Simulation summary

Ti2Co3Al (space group R-3m) / PET-OMat-S (machine-learned potential) / elastic stiffness constant C44 65.63 GPa / Hill-averaged Poisson ratio 0.289 / vL (polycrystal) 6.631 km/s / shear sound speed (polycrystalline) 3.614 km/s / θD^el 512.2 K